Calculated properties

crystal	space group	theory	result
GdAsTe	Pnma	hybrid DFT (HSE06)	calculated Eg^dir 0.56 eV
sodium barium iridium oxide (NaBa5Ir4O18)	P1	hybrid DFT (HSE06)	calculated Eg^dir 1.05 eV
silver magnesium gallium telluride (AgMgGaTe3)	C2221	hybrid DFT (HSE06)	calculated Eg^dir 1.72 eV; bandgap calculated with spin–orbit coupling (SOC) 1.49 eV; density 5.09 g/cm³; ΔE vs. competing phases 11 meV/atom
Ag8Mg3Ga4TaF28	P1	hybrid DFT (HSE06)	calculated Eg^dir 1.84 eV